{"formula": "interstitial H in amorphous In-Zn oxide (In:Zn = 1:5)", "case": "150-atom sample no. 5, Fermi level at the conduction band minimum, against ½H2", "xc": "DD-PBE0", "remark": "a learned potential made the glass; not checked against measurements; includes a lasting rearrangement of the glass", "formation energy E_f at the most favorable site for OH with two neighboring trapped electrons at charge -1 [eV]": 0.19}
{"formula": "Y", "sg": "#194", "case": "I2 stacking fault on (0001)", "xc": "DFT-r2SCAN", "remark": "not checked against measurements", "fault energy per unit area [mJ/m²]": 140, "unrelaxed fault energy [mJ/m²]": 146}
{"formula": "amorphous oxide with a metal composition of In:Ga:Zn = 2:1:1", "case": "In atom (neighbours O at 2.11, 2.14, 2.17, 2.23, 2.24 and 2.33 Å; nearest metal Ga at 3.21 Å; 4.48 Å from the defect) at an O vacancy (charge +1; the missing O was bonded to 3 In and 1 Ga; nearest metals In at 1.9 Å, Ga at 2.2 Å, In at 2.7 Å, In at 3.4 Å and In at 3.6 Å)", "xc": "DFT-r2SCAN", "remark": "a learned potential made the glass; this form is never the stable one in HSE06", "s-projected atomic spin population (PAW sphere) [electrons]": 0.001, "p contribution to the atom's net spin in its projector augmented-wave (PAW) sphere [electrons]": 0.001, "d component of the site-projected spin magnetisation (PAW sphere) [electrons]": 0.001}
{"formula": "clean Ru(0001) single-crystal surface", "case": "ordered monolayer of the phosphonic acid C10H6F17O3P (R-PO(OH)2 → RPO3* + H2, R = 1H,1H,2H,2H-perfluorodecyl)", "xc": "optB88-vdW on rev-vdW-DF2 geometries", "remark": "this kind of calculation missed its lab check", "most stable coverage by energy per molecule (among 2.27, 2.65 and 3.17) [molecules/nm²]": 3.17}
{"formula": "oxygen vacancy near the a-Al2O3/a-InGa3Zn2O8 interface", "case": "d = 5.2 Å from interface 1 into a-Al2O3, local coordination 4 × Al", "xc": "DFT-HSE06", "remark": "one site in one model; one charge is only metastable; this method missed its lab check; includes rebonding", "energy of the vertical 0 → +1 charge transition level measured from the valence band edge of amorphous InGa3Zn2O8 [eV]": 1.95, "E_rel (q: 0 → +1, after the vertical transition) [eV]": 1.68, "offset ΔQ of the potential energy minima in the configuration coordinate diagram, +1/0 [amu^½ Å]": 7.2}
{"formula": "bare NiAl(110)", "case": "surface Al atom (bonded to 6 Ni and 2 Al, and to N of the adsorbate; 0.2 Å above the adsorbate-free surface's top heavy atom) beside intact adsorbed pyridine, coverage 1.08 per nm²", "xc": "RPBE ΔSCF on r²SCAN+rVV10 geometries", "remark": "its lab check passed, but had no case like this; its calibration, in a metal, may not carry over", "binding energy Eb of the aluminum 2p3/2 level with respect to the Fermi energy after calibration to one experimental line [eV]": 72.78}
{"formula": "polar orthorhombic (Pca21) ZrO2 with Mg on 3.12% of the cation sites and compensating vacancies on 1.56% of the O sites", "case": "(111) film at 0% biaxial strain, one quasi-random Zr31MgO63 cell, uniform polarization reversal with the polar and spacer layers swapping roles", "xc": "HSE06 on r²SCAN+rVV10 geometries", "remark": "not checked against measurements", "energy barrier to polarisation reversal, ΔEb [meV per formula unit]": 40.6}
{"formula": "WF6 adsorbate on non-crystalline HfO2 with an areal density of 6.7 OH groups per nm²", "case": "molecularly adsorbed at 0.84 per nm²", "xc": "RPA+rSE@PBEsol//r²SCAN+rVV10", "remark": "not checked against measurements; partly dissociated, with a bond stretched by over 18%; one small patch, and a learned potential made the glass; a bond of the surface opens", "E_slab+ads − E_slab − E_ads,free [eV]": -1.69}
{"formula": "one F atom filling a single Si vacancy in the uppermost plane of the Ni/Si-terminated NiSi (010) facet", "case": "F relaxes to an off-site position, axes chosen so that b < a < c", "xc": "BEEF-vdW on rescaled rev-vdW-DF2 geometries", "remark": "the same calculation in rev-vdW-DF2 missed its lab check on pure metals; metastable, as the impurity lies lower away from the site", "substitution energy of F for Si (F referenced to gas-phase HF minus ½ H2, Si to solid Si) [eV]": 0.14, "segregation energy ΔE_seg referenced to a like site 5.0 Å beneath the surface (negative values favour this site) [eV]": -2.49}
{"formula": "the gas-phase reaction CF3I → CF2I + F", "xc": "a collision-limit estimate on CCSD(T)//PBE0-D3(BJ)", "remark": "not checked against measurements", "log10 of the upper limit to the high-pressure-limit rate constant (s⁻¹) at 200 °C": -36.6, "log10 of the upper limit to the high-pressure-limit rate constant (s⁻¹) at 300 °C": -27.1, "log10 of the upper limit to the high-pressure-limit rate constant (s⁻¹) at 400 °C": -20.3}
{"formula": "the gas-phase dissociation Si(CH2SiMe3)Cl3⁻ → Si(CH2SiMe3)Cl2 + Cl⁻", "xc": "ωB97M-V//ωB97X-D3(BJ)", "remark": "not checked against measurements", "dissociation energy at 0 K [eV]": 1.56}
{"formula": "amorphous oxide with a metal composition of In:Ga:Zn = 5:1:3", "case": "O atom (neighbours Ga at 1.86 Å (which has 4 O), Zn at 1.96 Å (4 O), In at 2.22 Å (6 O), In at 2.41 Å (6 O)), defect-free, melt-quenched sample 4", "xc": "r²SCAN ΔSCF", "remark": "not checked against measurements; a learned potential made the glass", "O 1s core-level binding energy shift relative to the O average in the defect-free film [eV]": 0.14}
{"formula": "amorphous InGaZnO4 of low density (4.75 g/cm³)", "case": "O atom (bonded to 1 In and 2 Ga; 2.49 Å from the defect) at interstitial H (charge -1; as H on metal; nearest metals Zn at 1.6 Å, In at 2.1 Å, Zn at 2.1 Å, Ga at 3.0 Å and In at 3.2 Å)", "xc": "DFT-r2SCAN", "remark": "such values missed their lab check; a learned potential made the glass; usually not the lowest form at this charge", "oxygen-17 quadrupolar coupling C_Q [MHz]": 4.91, "electric field gradient asymmetry parameter": 0.23}
{"formula": "rutile TiO2", "sg": "P42/mnm", "case": "Mo on Ti's site", "xc": "r²SCAN with HSE06 band edges", "remark": "less sure for a partly filled d or f shell; a charge may not be stable; the host's gap is unsure", "transition level ε(+/0) measured from the VBM [eV]": 2.51, "transition level ε(+/0) measured down from the CBM [eV]": 0.87, "transition level ε(0/−) measured from the VBM [eV]": 2.65, "transition level ε(0/−) measured down from the CBM [eV]": 0.73}
{"formula": "dissociation step *SiH3CH3 → *CH3 + *SiH3 on the (111) facet of Cu", "xc": "harmonic transition-state theory on RPBE//rev-vdW-DF2", "remark": "a lower path, on which other bonds change too, may exist; the reactant is unbound in this method, so this means little", "log10 of the forward rate coefficient in s⁻¹ at 200 °C": -6.0, "log10 of the forward rate coefficient in s⁻¹ at 300 °C": -2.8, "log10 of the forward rate coefficient in s⁻¹ at 400 °C": -0.5}
{"formula": "B2 RhAl", "sg": "Pm-3m", "xc": "TASK", "remark": "not checked against measurements", "Fermi surface area (both spin channels included) [Å⁻²]": 18.2, "average Fermi velocity [×10⁵ m/s]": 9.48, "electronic density of states at the Fermi energy, N(EF) [states/(eV atom)]": 0.208}
{"formula": "adsorbate-free monoclinic ZrO2(-111) surface", "case": "ordered monolayer of the thiol C11H24S (R-SH → RS* + H*, R = undecyl, H* on a surface anion)", "xc": "BEEF-vdW on rev-vdW-DF2 geometries", "remark": "not checked against measurements; a small difference, which magnifies errors; at one density or more, protons moved, so the layer isn't quite the equation's product", "reaction energy per additional molecule as coverage goes from 2.25 to 4.51 nm⁻² (negative if favourable) [eV]": -0.8}
{"formula": "indium zinc oxide (amorphous, 1 In per 3 Zn)", "case": "Zn atom (bonded to 4 O at 1.95 to 2.08 Å), defect-free, melt-quenched sample 2", "xc": "LAK on r²SCAN geometries", "remark": "such values missed their lab check; a learned potential made the glass", "⁶⁷Zn quadrupole coupling C_Q (eQV_zz/h) [MHz]": 15.9}
{"formula": "Al vacancy on Al-terminated Cmmm Al2Ti(110)", "case": "no reconstruction, termination of lowest surface energy, lattice parameters a < b", "xc": "DFT-PBEsol", "remark": "not checked against measurements; this ideal face wouldn't be stable in equilibrium", "300 °C effective formation energy referred to the bulk crystal at stoichiometry [eV]": 0.21}
{"formula": "reaction Zn(C2H5)(hfac)* → Zn(hfac)* + C2H5* on Ir(111)", "case": "hfac: hexafluoroacetylacetonate", "xc": "optB88-vdW//rev-vdW-DF2", "remark": "this method puts whole depositions too far uphill", "reaction energy at infinite separation of the adsorbed species [eV]": -0.33}
{"formula": "WC", "sg": "#187", "case": "Co interstitial (Co_i)", "xc": "optB86b-vdW on r²SCAN geometries", "remark": "not checked against measurements", "E_sol(Co) vs. bulk Co [eV]": 5.54}
{"formula": "Si2N2O glass", "case": "reaction Si-O + NH3 → Si-NH2 + H-O of one molecule with one Si-O bond, site selected for a low-energy activated complex, Si–O distance 1.63 Å, first shell of 3 O and 1 N for the attacked Si and 2 Si for the leaving O, Si–O–Si = 120°", "xc": "r²SCAN+rVV10", "remark": "a learned potential made the glass; the attacked bond doesn't fully break", "zero-point correction to ETS, with the free gas and the empty glass as reference [eV]": 0.00, "ZPE-corrected minus uncorrected reaction energy (both measured from the free gas and the empty glass) [eV]": 0.11}
{"formula": "gas-phase elimination of the OH⁻ anion from GaCl(OH)2⁻ to leave GaCl(OH)", "xc": "ωB97M-V//ωB97X-D3(BJ)", "remark": "not checked against measurements", "dissociation energy at 0 K [eV]": 3.60}
{"formula": "α-Al2O3", "sg": "#167", "case": "W substituting for Al (W_Al)", "xc": "DFT-r2SCAN", "remark": "the spin is unsure; this charge state isn't settled", "local magnetic moment on the W atom in charge state +2, within its PAW sphere [μB]": 0.84, "local magnetic moment on the W atom in charge state +1, within its PAW sphere [μB]": 1.69, "local magnetic moment on the W atom in charge state 0, within its PAW sphere [μB]": 2.52, "local magnetic moment on the W atom in charge state -1, within its PAW sphere [μB]": 1.73, "local magnetic moment on the W atom in charge state -2, within its PAW sphere [μB]": 0.85, "local magnetic moment on the W atom in charge state -4, within its PAW sphere [μB]": 0.87}